amorphous-state AlF3, reaction Al* + F* + H2(g) → AlH* + HF(g) at a top Al atom (originally bonded to 5 F), 1.39 nm² slab cell by HSE06-D3(BJ)//r2SCAN+rVV10 (remark: not checked against measurements; one site of one small amorphous model) → energy change on ligand uptake 1.61 eV
bare (0001) surface of α-Al2O3, reaction Al* + Hhfac(g) → Al(hfac)* + H* (on O) at a top Al atom (originally bonded to 3 O), 1.37 nm² slab cell by r2SCAN+rVV10 (remark: not checked against measurements) → energy change on ligand uptake -3.11 eV
β-ZrF4(100) with one added ZrF4 unit, reaction Zr* + F* + CH3OH(g) → Zr(OCH3)* + HF(g) at the added Zr atom (originally bonded to 6 F), 1.54 nm² cell by r2SCAN+rVV10 (remark: not checked against measurements; a state may be metastable) → energy change on ligand uptake 0.04 eV
amorphous HfO2 (6.7 F nm⁻²), reaction Hf* + F* + HI(g) → HfI* + HF(g) at a top Hf atom (originally bonded to 5 F and 1 O), 1.19 nm² slab cell by rev-vdW-DF2//r2SCAN+rVV10 (remark: not checked against measurements; one patch of a glass that a learned potential made; the surface is metastable, as it has a lower form) → energy change on ligand uptake 0.33 eV
amorphous SiO2 with 1.4 free OH per nm², reaction Si* + CH3OH(g) → Si(OCH3)* + H* (on O) at a top Si atom (originally bonded to 4 O), 1.45 nm² cell by ωB97M-V//r2SCAN+rVV10 (remark: not checked against measurements; one patch of a glass that a learned potential made; the site is in a strained three-membered ring; the surface is metastable, as it has a lower form) → energy change on ligand uptake -1.85 eV
HfF4(100) slab, reaction HfCl3* + F* + SiCl4(g) → HfCl4* + SiFCl3(g) at a top Hf atom (originally bonded to 6 F), 1.52 nm² slab cell by RPBE//r2SCAN+rVV10 (remark: not checked against measurements; a state may be metastable) → energy change on ligand uptake 0.46 eV
fluorinated (-111) surface of monoclinic HfO2 with 18.3 F atoms per nm², reaction Hf(NMe2)2* + F* + HNMe2(g) → Hf(NMe2)3* + HF(g) at a top Hf atom (originally bonded to already come out onto the surface, 6.3 Å from its site, and has 6 F), 1.31 nm² supercell with the surface rebuilt by rev-vdW-DF2//r2SCAN+rVV10 (remark: not checked against measurements; the surface has many rebuilt forms, and lower ones may exist; the surface is metastable, as it has a lower form) → energy change on ligand uptake 0.99 eV
CdF2(111) slab, reaction Cd* + F* + Al(CH3)3(g) → Cd(CH3)* + AlF(CH3)2(g) at a top Cd atom (originally bonded to 7 F), 1.50 nm² slab cell by HSE06-D3(BJ)//r2SCAN+rVV10 (remark: not checked against measurements; a state may be metastable) → energy change on ligand uptake -0.13 eV
ScF3(100) (5-fold-coordinated site), reaction ScCl2* + F* + HCl(g) → ScCl3* + HF(g) at a top Sc atom (originally bonded to 5 F), 1.62 nm² slab cell by HSE06-D3(BJ)//r2SCAN+rVV10 (remark: not checked against measurements; a state may be metastable) → energy change on ligand uptake 0.33 eV
fluorinated bixbyite In2O3(111), with 3.4 F per nm², reaction In(hfac)2* + F* + Hhfac(g) → In(hfac)3* + HF(g) at a top In atom (originally bonded to 3 O and 3 F), 1.78 nm² cell by rev-vdW-DF2//r2SCAN+rVV10 (remark: not checked against measurements; a state may be metastable) → energy change on ligand uptake 1.01 eV
LaF3(0001) slab, reaction La(CH3)* + F* + Al(CH3)3(g) → La(CH3)2* + AlF(CH3)2(g) at a top La atom (originally bonded to 9 F), 1.33 nm² slab cell by ωB97M-V//r2SCAN+rVV10 (remark: not checked against measurements) → energy change on ligand uptake 0.88 eV
clean bixbyite Y2O3(111), reaction Y* + Hacnac(g) → Y(acnac)* + H* (on O) (acnac = 4-iminopent-2-en-2-olate) at a top Y atom (originally bonded to 5 O), 1.94 nm² slab cell by rev-vdW-DF2//r2SCAN+rVV10 (remark: not checked against measurements; a state may be metastable) → energy change on ligand uptake -2.01 eV